reaction Sc(N(CH3)2)3(g) + SiH3Cl(g) → ScSi(s) + 3 CH3NCH2(g) + 5/2 H2(g) + HCl(g) by ωB97M(2) with measured sublimation enthalpies and rev-vdW-DF2's formation energy of the solid (remark: the same calculation in ωB97M-V missed its lab check) → enthalpy change of the reaction at 298 K 2.85 eV
reaction MoCl5(gas) + 39/4 SiH2I2(gas) ⟶ MoSi2(solid) + 5/4 SiCl4(gas) + 13/2 SiHI3(gas) + 13/2 H2(gas) by CCSD(T) with measured sublimation enthalpies and rev-vdW-DF2's formation energy of the solid → enthalpy change of the reaction at 298 K -6.93 eV
reaction Ru(CH2CHCHCH2)(PhEt)(g) + 9 H2(g) → Ru(s) + 7/2 C2H4(g) + 5 CH4(g), PhEt: ethylbenzene by CCSD(T) with measured sublimation enthalpies → enthalpy change of the reaction at 298 K -4.11 eV
conversion of one W(C6H6)2(g) with 12 HCOOH(g) to W(s), releasing 24 CO(g) and 18 H2(g) by ωB97M-V with measured sublimation enthalpies (remark: this method missed its lab check) → enthalpy change of the reaction at 298 K 16.22 eV
reaction MoO2I2(g) + 4 CH3OH(g) → Mo(s) + 4 HCHO(g) + 2 H2(g) + I2(g) + 2 H2O(g) by CCSD(T) with measured sublimation enthalpies → enthalpy change of the reaction at 298 K 3.53 eV
the reaction Ni(tmeda)Cl2(g) + H2O2(g) → Ni(s) + tmeda(g) + O2(g) + 2 HCl(g), tmeda: tetramethylethylenediamine by ωB97M(2) with measured sublimation enthalpies (remark: the same calculation in ωB97M-V missed its lab check) → enthalpy change of the reaction at 298 K 2.77 eV
reaction Cu(P(CH3)3)Cp(g) + 15/2 N2O(g) → Cu(s) + P(CH3)3(g) + 5 CO(g) + 15/2 N2(g) + 5/2 H2O(g) by CCSD(T) with measured sublimation enthalpies → enthalpy change of the reaction at 298 K -20.02 eV
reaction 5 Ti(CH3)2Cp2(g) + 9 SiH2Cl2(g) → Ti5Si3(s) + 10 CpH(g) + 6 SiHCl3(g) + 10/3 CH3CH2CH3(g) + 8/3 H2(g) by CCSD(T) with measured sublimation enthalpies and rev-vdW-DF2's formation energy of the solid → enthalpy change of the reaction at 298 K 0.86 eV
reaction Ni(EtCp)2(g) + SiCl4(g) + H2(g) → NiSi(s) + 2 cyclo[C(CHCH3)CHCHCHCH](g) + 4 HCl(g) by ωB97M(2) with measured sublimation enthalpies and rev-vdW-DF2's formation energy of the solid (remark: the same calculation in ωB97M-V missed its lab check) → enthalpy change of the reaction at 298 K 4.42 eV
reaction Co(iPr-dad)2(g) + 2 SiCl4(g) + 2 H2(g) → CoSi2(s) + 6 C2H4(g) + 4 HCN(g) + 8 HCl(g), iPr-dad: 1,4-diisopropyl-1,4-diazabutadiene by ωB97M(2) with measured sublimation enthalpies and rev-vdW-DF2's formation energy of the solid (remark: the same calculation in ωB97M-V missed its lab check) → enthalpy change of the reaction at 298 K 13.70 eV
reaction Ni(tmeda)Cl2(g) + 2 [Al(CH3)2Cl]2(g) → NiAl(s) + 3 Al(CH3)Cl2(g) + tmeda(g) + 5 CH3(g), tmeda: tetramethylethylenediamine by CCSD(T) with measured sublimation enthalpies and rev-vdW-DF2's formation energy of the solid → enthalpy change of the reaction at 298 K 9.34 eV
reaction Ti(N(CH3)2)3Cp(g) + 4 Al(CH3)3(g) + 9/2 H2(g) → Al3Ti(s) + AlCp(g) + 3 HCN(g) + 15 CH4(g) by ωB97M(2) with measured sublimation enthalpies and rev-vdW-DF2's formation energy of the solid (remark: the same calculation in ωB97M-V missed its lab check) → enthalpy change of the reaction at 298 K -3.26 eV
reaction Ir(acac)(CO)2(g) + 1/2 CH3OH(g) → Ir(s) + Hacac(g) + 1/2 HCHO(g) + 2 CO(g), Hacac: acetylacetone (enol), acac: acetylacetonate by CCSD(T) with measured sublimation enthalpies → enthalpy change of the reaction at 298 K 1.27 eV
reaction Al(CH3CH(CH2)CH3)3(g) + 1/2 [CoCl2]2(g) → Co(s) + Al(CH3CH(CH2)CH3)Cl2(g) + 2 CH3C(CH2)CH3(g) + H2(g) by ωB97M-V with measured sublimation enthalpies (remark: this method missed its lab check) → enthalpy change of the reaction at 298 K -1.18 eV
reaction Pt(MeCp)(CH3)3(g) + 13 O2(g) → Pt(s) + 9 CO2(g) + 8 H2O(g) by CCSD(T) with measured sublimation enthalpies → enthalpy change of the reaction at 298 K -58.49 eV
reaction NiCp(NO)(g) + 2 SiH3CH3(g) → NiSi2(s) + CpH(g) + 3/2 H2(g) + NO(g) + 2 CH4(g) by CCSD(T) with measured sublimation enthalpies and rev-vdW-DF2's formation energy of the solid → enthalpy change of the reaction at 298 K -1.17 eV
reaction 5 Mo(CO)6(g) + 3/2 Si2Cl6(g) + 9/2 H2(g) → Mo5Si3(s) + 30 CO(g) + 9 HCl(g) by ωB97M-V with measured sublimation enthalpies and rev-vdW-DF2's formation energy of the solid (remark: this method missed its lab check) → enthalpy change of the reaction at 298 K 14.28 eV
the reaction RhCp(CO)2(g) + 25/2 O3(g) → Rh(s) + 5 CO2(g) + 2 CO(g) + 25/2 O2(g) + 5/2 H2O(g) by ωB97M(2) with measured sublimation enthalpies (remark: the same calculation in ωB97M-V missed its lab check) → enthalpy change of the reaction at 298 K -49.74 eV